compound & symmetry & case & functional & remark & result \\
\hline
O$_2$ as a molecular interstitial in a low-density model of amorphous InGaZnO$_4$ at 5.53 g/cm³ & - & at a site beside a void where it rests at charge 0 as a triplet O2 molecule, with O bonded to no metal, and O bonded to Zn at 2.38 Å & HSE & a learned potential made the glass; not checked against measurements, and a related check on crystals missed; one site in one model & effective correlation energy U 0.39 eV \\
surface step CHCHCHC(CH)CHC* + O* → CCHCHC(CH)CHC* + OH* on the (0001) face of ruthenium & - & - & harmonic transition-state theory on rev-vdW-DF2 & this method missed its lab check on barriers & log10 of the forward rate constant in s⁻¹ (200 °C, per site at unit coverages) -2.0; log10 of the forward rate constant in s⁻¹ (300 °C, per site at unit coverages) 0.7; log10 of the forward rate constant in s⁻¹ (400 °C, per site at unit coverages) 2.6; log10 of the backward rate constant in s⁻¹ (300 °C, per site at unit coverages) 3.7 \\
clean ($\bar{1}$11)-oriented monoclinic ZrO$_2$ surface & - & F atom (bonded to 2 Zr of the surface) of reacted XeF2 (split into Xe (on Zr) and 2 × F (on Zr)), coverage 0.75 per nm² & r²SCAN+rVV10 & other products may be lower & shortest bond length F-Zr (to the surface) 2.02 Å; longest bond length F-Zr (to the surface) 2.40 Å; height above the adsorbate-free surface's top heavy atom 0.2 Å \\
reaction TiBr4* + SiI3* → TiBr3* + SiBrI3* on Si-terminated TiSi(210) (axes b < c < a) & - & - & rev-vdW-DF2 & this method missed its lab check; an adsorbate has partly split; close to its periodic image, so may depend on the cell's size; a lower path, on which other bonds change too, may exist; a much lower path may exist; no saddle was found on the path & energy of the proposed path's top above the separately adsorbed reactants 1.71 eV \\
m-HfO$_2$ & - & C interstitial (C$_{\mathrm{i}}$), charge +4, C1 symmetry, local vibrational mode: the highest of 4 & PBEsol at r²SCAN's lattice & its lab check passed, but had no case like this; the structure may be metastable in r2SCAN & harmonic wavenumber 1080 cm-1 \\
adsorbed Si(CH$_3$)$_3$(OC(CH$_3$)(CHC(CH$_3$)(O))) on nickel (111) & - & - & detailed balance with unit sticking on optB88-vdW//rev-vdW-DF2 & the same calculation in rev-vdW-DF2 missed its lab check on binding energies & log10 of the desorption rate constant in s⁻¹ (200 °C) -0.3; log10 of the desorption rate constant in s⁻¹ (300 °C) 3.4; log10 of the desorption rate constant in s⁻¹ (400 °C) 5.9 \\
α-Al$_2$O$_3$ & - & N interstitial (N$_{\mathrm{i}}$), charge +3, atom: Al with 6 O at 1.82 to 2.17 Å and 1 N at 2.19 Å, 2.2 Å from the defect & PBEsol ΔSCF on r²SCAN geometries & such values missed their lab check, which had only other elements; metastable, as the same atoms form a lower defect & core-level Al 2p binding-energy shift (relative to the perfect crystal) 1.48 eV \\
Nb$_2$N & #162 & vacancy-mediated migration of Si, on Nb's site, paired with a vacancy of Nb & r²SCAN & - & Bader charge of Si (at the transition state) -0.21 e; magnetic moment of Si (at the transition state) 0.0 μB; relaxation volume (at the transition state) -3.8 Å³; shortest Si-N distance (at the transition state) 2.08 Å; shortest Si-Nb distance (at the transition state) 2.51 Å \\
fragmentation of adsorbed Ta(CH$_3$)I$_4$ into TaI$_4$ and CH$_3$ adspecies on Al-terminated Al$_3$Ta(110) & - & - & optB88-vdW//rev-vdW-DF2 & this method puts whole depositions too far uphill & reaction energy (each species adsorbed separately) -1.01 eV \\
an O vacancy with added H near the interface of amorphous Al2O3 on amorphous In3GaZn2O8 & - & 5.2 Å into the amorphous Al2O3 from interface 1 & r²SCAN & one site in one model; a nearby site is lower; a lower state of another sort isn't counted; a lower structure may be missing; the passivant doesn't stay bonded at the defect; binding against interstitial H probably comes from the glass's unlike sites, not an attraction; includes a wider rearrangement of the stack; not checked against measurements & binding energy (positive if bound) relative to interstitial H 5.8 Å into the amorphous Al2O3 (Fermi level at mid-gap of amorphous In3GaZn2O8) 0.98 eV \\
h-BN-like GaN with 8.33% Sb substitution on the cation sublattice, layers constrained to be planar & - & stress-free, one quasi-random Ga44Sb4N48 cell & HSE06 on r²SCAN+rVV10 geometries & this method missed its lab check & calculated band gap (counting any defect levels) 1.4 eV \\
surface reaction CH$_3$CH(CH)OH_ads → CH$_3$C(CH)OH_ads + H_ads on single-crystal Rh(111) & - & - & rev-vdW-DF2 & not checked against measurements & reaction energy (each species adsorbed separately) -0.32 eV \\